trigonal S3Se3TiZr2 (P3m1); DFT (LDA); calculated band gap 0.16 eV
orthorhombic AlGaPSb (Pmm2); DFT (LDA); formation energy -0.26 eV per atom
hexagonal TeY2Zn2 (P-6m2); hybrid DFT (HSE06); lowest optical phonon at the zone centre (negative if imaginary) 91.98 cm⁻¹
Nb5W (Cmmm); hybrid DFT (HSE06); formation energy -0.01 eV per atom
rhombohedral CuInSe2 (R-3m); hybrid DFT (HSE06); lowest optical phonon at the zone centre (negative if imaginary) 63.30 cm⁻¹
rhombohedral AlBiCu2O6 (R3); DFT (LDA); net magnetic moment 0.00 μB per atom
rhombohedral AlGaIn3P5 (R3m); GW (G0W0@r2SCAN); calculated band gap 1.69 eV
BaRh2Zn (C2/m); HISS; volume 23.3 Å³ per atom
rhombohedral Bi2O6SrZr (R3); hybrid DFT (HSE06); calculated band gap 4.22 eV
Nb5Pb3 (Cmmm); DFT-PBEsol; density of states within about 0.2 eV of the Fermi level 0.716 states/eV per atom; shear modulus (Hill average) 33.25 GPa; Young's modulus (Hill average) 92.55 GPa; Poisson's ratio (Hill average) 0.392; longitudinal speed of sound in a polycrystal 4.052 km/s; transverse speed of sound in a polycrystal 1.710 km/s
trigonal F6Mg2Sr (P-31m); vdW-DF-cx; bulk modulus 70 GPa
monoclinic CoFe8Ni3 (C2/m); hybrid DFT (HSE06); formation energy -0.19 eV per atom
tetragonal Fe2RuZn3 (P4/mmm); DFT-PBEsol; lowest optical phonon at the zone centre (negative if imaginary) 126.1 cm⁻¹
tetragonal Al2BInN4 (P-42m), ε_biax = +3% in the (001) plane; WC; calculated smallest direct gap 1.713 eV
Ag2InGaO4 (Pmma); DFT (r2SCAN); calculated smallest direct gap 0.883 eV
monoclinic Au2C2N2OS (Pm), ε_biax = +2% in the (001) plane; r2SCAN+D3(BJ) (remark: without LO-TO splitting); highest zone-center phonon frequency 2260 cm⁻¹